Computed values

Within r2SCAN meta-GGA, the (11-20) surface of MnNi3Ga2 [P-3m1] (8.1 Å film) is found to have a mean nearest-neighbour (NN) spacing of 2.437 angstrom, a film thickness measured between the outermost atomic centers of 6.371 angstrom and a smallest interatomic separation of 2.395 angstrom. Within r2SCAN meta-GGA, a tetragonal Mg4GaSn5(110) slab [P4/mmm] (7.1 Å slab) is found to have a mean nearest-neighbour (NN) spacing of 3.116 angstrom, a film thickness measured between the outermost atomic centers of 4.857 angstrom and a smallest interatomic separation of 3.069 angstrom. The (100) surface of RbSrCl2Br [P4/mbm] (3.8 Å film) was studied in HSE06 hybrid DFT, where its mean nearest-neighbour (NN) spacing equals 2.949 angstrom, its film thickness measured between the outermost atomic centers equals 2.311 angstrom and its smallest interatomic separation equals 2.736 angstrom. Within r2SCAN meta-GGA, a rhombohedral ordered CrTa0.5Nb0.5C2(11-20) slab [R-3m] (6.1 Å slab) is found to have a mean nearest-neighbour (NN) spacing of 2.027 angstrom, a film thickness measured between the outermost atomic centers of 4.557 angstrom and a smallest interatomic separation of 2.005 angstrom.